Q: What does HSE06 on r2SCAN geometries give for an O atom (bonded to 1 In and 2 Ga; 2.72 Å from the defect) at interstitial H (charge -1; as H on metal; nearest metals Ga at 1.5 Å, In at 2.2 Å, Ga at 2.7 Å, Ga at 3.1 Å and Ga at 3.2 Å) in amorphous indium-gallium oxide (1:5 In:Ga) (remark: such values missed their lab check; a learned potential made the glass; usually not the lowest form at this charge)?
A: The ¹⁷O NMR quadrupolar coupling parameter C_Q is -5.46 MHz.

Q: What does r2SCAN with semicore states give for an O atom (bonded to 2 In, 1 Ga and 1 Zn at 1.89 to 2.49 Å) in amorphous indium gallium zinc oxide with an atomic ratio of In:Ga:Zn = 3:2:1 (melt-quench model no. 3, without defects) (remark: such values missed their lab check; a learned potential made the glass; the sign means little, as η is near 1)?
A: The ¹⁷O NMR quadrupolar coupling parameter C_Q is 2.39 MHz.

Q: What does r2SCAN with semicore states give for an O atom (bonded to 3 Ga at 1.84 to 1.99 Å) in amorphous gallium-zinc oxide (5:1 Ga:Zn) (melt-quench model no. 7, without defects) (remark: such values missed their lab check; a learned potential made the glass)?
A: The ¹⁷O NMR quadrupolar coupling parameter C_Q is 5.20 MHz.

Task: estimate the HSE06 on r2SCAN geometries result for an O atom (bonded to 1 Ga and 2 Zn; 3.84 Å from the defect) at interstitial H (charge -1; as H on metal; nearest metals Zn at 1.7 Å, Zn at 1.8 Å, Zn at 2.8 Å, Zn at 3.3 Å and Zn at 3.4 Å) in amorphous gallium-zinc oxide (1:5 Ga:Zn) (remark: such values missed their lab check; a learned potential made the glass; usually not the lowest form at this charge).
Answer: ¹⁷O NMR quadrupolar coupling parameter C_Q 5.29 MHz